Calculated properties

With GGA-PBEsol, we obtain for a neutral N vacancy (site 2 of 2) in Ta6CN2 (space group P312) (27-atom cell, from the pure elements) a formation enthalpy of 3.92 eV.

With MACE-MPA-0 (machine-learned potential), we obtain for a neutral Al vacancy (site 3 of 3) in IrCoCu2Al4 (space group Cmm2) (32-atom cell, from the pure elements) a formation enthalpy of 2.61 eV.

With GGA-PBE, we obtain for neutral Ge on the Ti site in Ti2SiGe (space group #10) (24-atom supercell, +1.5% in-plane biaxial strain, (001)-oriented in the ordered crystal's frame, pure-element reservoirs) (remark: doubtful: it includes the strain energy of another functional's geometry) a formation enthalpy of 1.78 eV.

With SCAN, we obtain for neutral Ge on the Ga site (4-fold site) in α-Ga4GeO8 (space group #12) (26-atom supercell, elemental reference states) (remark: doubtful: it includes the strain energy of another functional's geometry) a formation enthalpy of 2.23 eV.